Simulation summary

r2SCAN predicts that EuGdMg2 (space group P4/mmm) has a magnetic moment per atom of 0.0 μB/atom.
r2SCAN gives the rhodium niobium oxide RhNbO4 (space group No. 65) an atomic volume of 11 Å³/atom.